Ta2W2S5Te3 in Cm was studied in PBE+D3(BJ), where its E_form equals -0.7 eV/atom.
YAg2AlH8 in I-4 was studied in GGA-PBEsol, where its E_form equals 0.0 eV/atom.
Li2Mn3TaO8 in R-3m was studied in PBE+U, where its E_form equals -2.4 eV/atom.
Within LDA, ZrTa3Si4 in Pmm2 (remark: doubtful: it includes the strain energy of another functional's geometry) is found to have an E_form of -0.3 eV/atom.
Within PET-OMat-S (machine-learned potential), KMgNdHg in F-43m is found to have an E_form of 0.0 eV/atom.
TiWO5 in Pmn21 was studied in LDA, where its E_form equals -2.8 eV/atom.
WMoS2Se2 in P3m1 was studied in GGA-PBE (remark: doubtful: it includes the strain energy of another functional's geometry), where its E_form equals -0.7 eV/atom.
Mn3Co3GaGe in P4mm was studied in SevenNet-l3i5 (machine-learned potential) (remark: doubtful: it relaxed to a cell whose proportions differ from the given one's by over 8%), where its E_form equals -0.1 eV/atom.